formula, space group, case, functional, density of states within about 0.4 eV of the Fermi energy [states/eV per atom]
Ba4Au3Al, Pmm2, "neutral V(Ba) defect (site 4 of 4), periodic cell with 32 atoms", r2SCAN+SOC, 0.716